Simulation summary

crystal; space group; theory; magnetization M [μB per atom]
La3Th5P8; C2/m; DFT-r2SCAN; 0.0